Computed values

- Ga3Pt5Sr [Cmcm]: DFT-r2SCAN mean Bader charge (Sr) 1.50 e, mean Bader charge (Pt) -0.72 e, mean Bader charge (Ga) 0.70 e
- TiCuLa2Se5 [Cmc2_1]: DFT-r2SCAN mean Bader charge (La) 1.83 e, mean Bader charge (Cu) 0.36 e, mean Bader charge (Ti) 1.57 e, mean Bader charge (Se) -1.12 e
- NbS2Br2 [P-1]: r²SCAN+rVV10 mean Bader charge (Nb) 1.75 e, mean Bader charge (S) -0.34 e, mean Bader charge (Br) -0.54 e
- Au6SrSi [R-3m]: DFT-r2SCAN mean Bader charge (Sr) 1.55 e, mean Bader charge (Au) -0.46 e, mean Bader charge (Si) 1.18 e
- PdTl2Br3Cl [Amm2]: r²SCAN+rVV10 mean Bader charge (Tl) 0.71 e, mean Bader charge (Pd) 0.50 e, mean Bader charge (Br) -0.46 e, mean Bader charge (Cl) -0.56 e
- KTaS5 [P21/c]: DFT-r2SCAN mean Bader charge (K) 0.86 e, mean Bader charge (Ta) 2.12 e, mean Bader charge (S) -0.59 e
- CsNH4O [P2_1/c]: r²SCAN+rVV10 mean Bader charge (Cs) 0.86 e, mean Bader charge (O) -1.35 e, mean Bader charge (N) -1.30 e, mean Bader charge (H) 0.45 e
- TaTbO4 [P2/c]: DFT-r2SCAN mean Bader charge (Tb) 2.26 e, mean Bader charge (Ta) 2.97 e, mean Bader charge (O) -1.31 e
- ScNbCo2Sb2 [Pmn21]: DFT-r2SCAN mean Bader charge (Sc) 1.51 e, mean Bader charge (Nb) 1.18 e, mean Bader charge (Co) -0.83 e, mean Bader charge (Sb) -0.51 e
- C17H17NO2S [P-1]: r²SCAN+rVV10 mean Bader charge (C) 0.00 e, mean Bader charge (H) 0.06 e, mean Bader charge (O) -1.38 e, mean Bader charge (N) -1.30 e, mean Bader charge (S) 3.05 e
- Y3CaSb4 [P2/c]: r²SCAN+rVV10 mean Bader charge (Ca) 1.40 e, mean Bader charge (Y) 1.74 e, mean Bader charge (Sb) -1.65 e
- InNiCa [Pnma]: DFT-r2SCAN mean Bader charge (Ca) 1.32 e, mean Bader charge (Ni) -0.96 e, mean Bader charge (In) -0.37 e
- AlY6Si2 [Immm]: DFT-r2SCAN mean Bader charge (Y) 1.09 e, mean Bader charge (Al) -2.52 e, mean Bader charge (Si) -2.02 e
- SnPt6Ba2As [C2/m]: DFT-r2SCAN mean Bader charge (Ba) 1.39 e, mean Bader charge (Pt) -0.61 e, mean Bader charge (Sn) 0.72 e, mean Bader charge (As) 0.13 e
- MgBa2Si2O7 [P-42_1m]: DFT-r2SCAN mean Bader charge (Ba) 1.64 e, mean Bader charge (Mg) 1.76 e, mean Bader charge (Si) 3.30 e, mean Bader charge (O) -1.66 e
- Cr5GaS8 [Cm]: DFT-r2SCAN mean Bader charge (Ga) 0.70 e, mean Bader charge (Cr) 1.39 e, mean Bader charge (S) -0.96 e
- CrIn2Cl4 [I4/mmm]: r²SCAN+U+rVV10 mean Bader charge (In) 0.83 e, mean Bader charge (Cr) 1.37 e, mean Bader charge (Cl) -0.76 e
- Y8CAs4S3 [R-3m]: DFT-r2SCAN mean Bader charge (Y) 1.82 e, mean Bader charge (C) -2.31 e, mean Bader charge (As) -1.87 e, mean Bader charge (S) -1.58 e
- RaCs6Cl8 [Fm-3m]: r²SCAN+rVV10 mean Bader charge (Cs) 0.86 e, mean Bader charge (Ra) 1.62 e, mean Bader charge (Cl) -0.85 e
- AuPdNb [Pnma]: DFT-r2SCAN mean Bader charge (Nb) 1.27 e, mean Bader charge (Pd) -0.50 e, mean Bader charge (Au) -0.76 e
- (BBrCl2)(BBr3) [Pm]: r²SCAN+rVV10 mean Bader charge (B) 1.86 e, mean Bader charge (Br) -0.57 e, mean Bader charge (Cl) -0.71 e
- Ag4Mg5Ge [P4/mmm]: DFT-r2SCAN mean Bader charge (Mg) 1.56 e, mean Bader charge (Ag) -1.54 e, mean Bader charge (Ge) -1.63 e
- FeGeSi30 [P1]: DFT-r2SCAN mean Bader charge (Fe) -0.35 e, mean Bader charge (Ge) -0.40 e, mean Bader charge (Si) 0.02 e
- FeBaSi4O10 [P4/ncc]: r²SCAN+U mean Bader charge (Ba) 1.69 e, mean Bader charge (Fe) 1.47 e, mean Bader charge (Si) 3.35 e, mean Bader charge (O) -1.66 e